Calculated properties

[PBEsol] MgCdGe2P4 [I-4]: static dielectric constant = 13.3
[PBEsol] CsRbZrF6 [P3m1, No. 156]: static dielectric constant = 10.5
[PBEsol] AlGa2B3N6 [Cm, No. 8]: static dielectric constant = 10.6
[PBE] rock-salt strontium monosulfide: static dielectric constant = 11.9; vs experiment: static permittivity = 9.4
[PBE+D3(BJ)] ZrCl4 (zirconium chloride) [P2/c, No. 13]: static dielectric constant = 6.1
[r2SCAN] Mg2Cd2CaZnO6 [Cm, No. 8]: static dielectric constant = 7.9
[PBEsol] ScAlN2 [Cm, No. 8]: static dielectric constant = 11.2
[PBE] wurtzite BeO [P63mc]: static dielectric constant = 7.3; vs experiment: static permittivity = 6.4 (298 K, at 10 GHz)
[PBEsol] Ba2LaPO6 [Fm-3m, No. 225]: static dielectric constant = 20.9
[r2SCAN] Lu2SO2 [Ima2, No. 46]: static dielectric constant = 14.9
[PBEsol] NaCl-type gallium mononitride (remark: doubtful): static dielectric constant = 57.2; vs experiment: GaN (P63mc): static permittivity = 9 (300 K)
[PBEsol] B4 magnesium monosulfide: static dielectric constant = 6.7; vs experiment: MgS (rock salt, Fm-3m): static permittivity = 11